DFT results

Formula  Symmetry  Case  Theory  Remark  Eb to the dislocation (Eb > 0 attractive), EF − E_VBM = 0.83 eV [eV]  Eb to the dislocation (Eb > 0 attractive), EF − E_VBM = 1.33 eV [eV]
InP  F-43m  P vacancy at the In core of the 30° Shockley partial, Burgers vector 1/6⟨112⟩, line along ⟨110⟩, glide plane (111), core structure: glide set, with its core atoms paired along the line, one defect per 16.7 Å of line  HSE06 on r2SCAN geometries  the same calculation in r2SCAN missed its lab check in Si; the core shifts or is rebuilt, so it depends on the defects' spacing; includes the potential of a charged line, which depends on the cell  1.03  1.04